Formula	Symmetry	Functional	Result
TaCo2Rh	P4/mmm	r²SCAN	interband ε2 (3 eV) 29; interband ε2 (5 eV) 11
Mg<sub>8</sub>Sc	I4/mmm	r²SCAN	interband ε2 (0.5 eV) 121; interband ε2 (0.75 eV) 114; interband ε2 (1 eV) 55; interband ε2 (1.25 eV) 35; interband ε2 (1.5 eV) 31; interband ε2 (2 eV) 19
Ga<sub>4</sub>Ni<sub>2</sub>Y<sub>3</sub>	C2/m	r²SCAN	interband ε2 (0.5 eV) 65; interband ε2 (0.75 eV) 53; interband ε2 (1 eV) 47; interband ε2 (1.25 eV) 30; interband ε2 (1.5 eV) 24; interband ε2 (2 eV) 15
Y3Rh2B2N3	I4/mmm	r²SCAN	interband ε2 (3 eV) 8.3; interband ε2 (5 eV) 6.5
Nb<sub>3</sub>Ta<sub>5</sub>	P4/mmm	r²SCAN	interband ε2 (3 eV) 18; interband ε2 (5 eV) 20
ZnAg<sub>4</sub>La<sub>5</sub>	P4/mmm	r²SCAN	interband ε2 (0.5 eV) 47; interband ε2 (0.75 eV) 34; interband ε2 (1 eV) 25; interband ε2 (1.25 eV) 23; interband ε2 (1.5 eV) 18; interband ε2 (2 eV) 13
Sc4Ni2PdIn	R-3m	r²SCAN	interband ε2 (0.5 eV) 108; interband ε2 (0.75 eV) 37; interband ε2 (1 eV) 16; interband ε2 (1.25 eV) 9.1; interband ε2 (1.5 eV) 6.6; interband ε2 (2 eV) 11
ZnCa<sub>4</sub>	P-42<sub>1</sub>c	r²SCAN	interband ε2 (3 eV) 2.2; interband ε2 (5 eV) 2.2
Ga<sub>3</sub>Zn<sub>4</sub>Sr	P4/mmm	r²SCAN	interband ε2 (3 eV) 21; interband ε2 (5 eV) 4.8
V6NiAs	Pm-3	r²SCAN	interband ε2 (3 eV) 19; interband ε2 (5 eV) 11
Cu<sub>4</sub>PtPd	Cmcm	r²SCAN	interband ε2 (0.5 eV) 60; interband ε2 (0.75 eV) 49; interband ε2 (1 eV) 30; interband ε2 (1.25 eV) 27; interband ε2 (1.5 eV) 27; interband ε2 (2 eV) 19
Mo<sub>6</sub>W<sub>5</sub>Ta	Immm	r²SCAN	interband ε2 (0.5 eV) 35; interband ε2 (0.75 eV) 29; interband ε2 (1 eV) 32; interband ε2 (1.25 eV) 31; interband ε2 (1.5 eV) 31; interband ε2 (2 eV) 22
Zr<sub>2</sub>HfSc<sub>3</sub>N<sub>6</sub>	C2/m	r²SCAN	interband ε2 (3 eV) 2.1; interband ε2 (5 eV) 5.3
AgSr<sub>2</sub>As	Amm2	r2SCAN+rVV10	interband ε2 (3 eV) 8.6; interband ε2 (5 eV) 5.5
In<sub>3</sub>Au<sub>4</sub>Ag<sub>4</sub>	Immm	r²SCAN	interband ε2 (3 eV) 6.2; interband ε2 (5 eV) 3.8
La6Ag5In	Cmmm	r²SCAN	interband ε2 (0.5 eV) 67; interband ε2 (0.75 eV) 38; interband ε2 (1 eV) 28; interband ε2 (1.25 eV) 24; interband ε2 (1.5 eV) 20; interband ε2 (2 eV) 13
Zn<sub>3</sub>CuPd<sub>12</sub>	P4/mmm	r²SCAN	interband ε2 (0.5 eV) 115; interband ε2 (0.75 eV) 53; interband ε2 (1 eV) 27; interband ε2 (1.25 eV) 21; interband ε2 (1.5 eV) 20; interband ε2 (2 eV) 16
CrCaAs<sub>2</sub>	R-3m	r²SCAN	interband ε2 (3 eV) 9.9; interband ε2 (5 eV) 8.4
Ti2BiS	R3m	r²SCAN	interband ε2 (3 eV) 15; interband ε2 (5 eV) 6.4
La8CuAu2	C2/m	r²SCAN	interband ε2 (0.5 eV) 105; interband ε2 (0.75 eV) 64; interband ε2 (1 eV) 47; interband ε2 (1.25 eV) 40; interband ε2 (1.5 eV) 32; interband ε2 (2 eV) 22
Au<sub>4</sub>Ag<sub>3</sub>Ge	I4/mmm	r²SCAN	interband ε2 (0.5 eV) 84; interband ε2 (0.75 eV) 38; interband ε2 (1 eV) 36; interband ε2 (1.25 eV) 37; interband ε2 (1.5 eV) 22; interband ε2 (2 eV) 15
Ca2Pt4Zn3Ga	P-4m2	r²SCAN	interband ε2 (3 eV) 8.8; interband ε2 (5 eV) 4.8
Ir<sub>2</sub>CoScB<sub>2</sub>	Cmmm	r²SCAN	interband ε2 (3 eV) 18; interband ε2 (5 eV) 8.1
PtIr<sub>3</sub>Ba<sub>2</sub>Sb<sub>4</sub>	P-4m2	r²SCAN	interband ε2 (3 eV) 7.0; interband ε2 (5 eV) 7.9